- porous organosilicate glass (SiCOH) with two methyl groups to three Si (modelled as Si27C18O45H54), reaction Si-O + H2S → Si-SH + H-O of one molecule with one Si-O bond, at one 1.63 Å bond picked as typical, with the attacked Si bonded to 3 O and 1 C, and the leaving O to 2 Si at an angle of 143° to the bond: PBE0-D3(BJ) on r2SCAN+rVV10 geometries (remark: not checked against measurements; the glass is a bond-switching model) energy of the molecule beside the bond before it reacts (relative to the free gas and the empty glass) -0.38 eV
- amorphous organosilica (SiCOH) with a quarter of its siloxane linkages replaced by Si-CH2-Si (represented by Si32C16O48H32), reaction Si-C + H2S → Si-SH + H-C of one molecule with one Si-C bond, scission of a representative 1.84 Å bond, with 3 O and 1 C around the attacked silicon and 2 H and 2 Si around the leaving carbon, whose other bonds lie 110°, 110° and 110° from it: r2SCAN+rVV10 (remark: not checked against measurements; the glass is a bond-switching model) energy of the molecule beside the bond before it reacts (relative to the free gas and the empty glass) -0.48 eV
- amorphous La2Si2O7, reaction La-O + H2 → La-H + H-O of one molecule with one La-O bond, at one 2.43 Å bond picked as typical, with the attacked La bonded to 8 O, and the leaving O to 1 Si and 2 La at angles of 108° and 157° to the bond: r2SCAN+rVV10 (remark: not checked against measurements; a learned potential made the glass; the search is unsure in glasses with a metal) energy of the molecule beside the bond before it reacts (relative to the free gas and the empty glass) 0.23 eV
- vitreous GeO2, reaction Ge-O + NH3 → Ge-NH2 + H-O of one molecule with one Ge-O bond, one bond chosen for product stability, 1.76 Å long, coordination 4 O at the attacked Ge and 2 Ge at the leaving O, angle at that O 142°: rev-vdW-DF2 on r2SCAN+rVV10 geometries (remark: not checked against measurements; a learned potential made the glass) energy of the molecule beside the bond before it reacts (relative to the free gas and the empty glass) -0.70 eV
- borophosphosilicate glass with three B and two P to 14 Si (modelled as Si28B6P4O75), reaction B-O + CH3OH → B-OCH3 + H-O of one molecule with one B-O bond, at one 1.37 Å bond picked for a low transition state, with the attacked B bonded to 3 O, and the leaving O to 1 B and 1 Si at an angle of 125° to the bond: r2SCAN on r2SCAN+rVV10 geometries (remark: not checked against measurements; the glass is a bond-switching model) energy of the molecule beside the bond before it reacts (relative to the free gas and the empty glass) -0.31 eV
- H-containing amorphous SiOCN (11 at.% H, simulated as Si40O40N18C10H14), reaction Si-C + HCl → Si-Cl + H-C of one molecule with one Si-C bond, scission of a representative 1.88 Å bond, with 2 O and 2 C around the attacked silicon and 2 H and 2 Si around the leaving carbon, whose other bonds lie 106°, 107° and 120° from it: rev-vdW-DF2 on r2SCAN+rVV10 geometries (remark: not checked against measurements; the glass is a bond-switching model) energy of the molecule beside the bond before it reacts (relative to the free gas and the empty glass) -0.43 eV
- vitreous MgAl2O4, reaction Al-O + HF → Al-F + H-O of one molecule with one Al-O bond, one reaction site chosen for a low transition state: 1.76 Å bond, attacked Al 4-fold coordinated by O, leaving O linked to 2 Al and 1 Mg, making angles of 109° and 151° with the bond: rev-vdW-DF2 on r2SCAN+rVV10 geometries (remark: not checked against measurements; a learned potential made the glass; other bonds change too; the search is unsure in glasses with a metal) energy of the molecule beside the bond before it reacts (relative to the free gas and the empty glass) -0.48 eV
- vitreous La2O3, reaction La-O + H2 → La-H + H-O of one molecule with one La-O bond, single typical site: bond length 2.41 Å, La under attack with 7 O neighbors, departing O with 3 La neighbors and angles to the bond of 104° and 122°: rev-vdW-DF2 on r2SCAN+rVV10 geometries (remark: not checked against measurements; a learned potential made the glass; other bonds change too; the search is unsure in glasses with a metal; includes a lasting rearrangement of the glass) energy of the molecule beside the bond before it reacts (relative to the free gas and the empty glass) 0.56 eV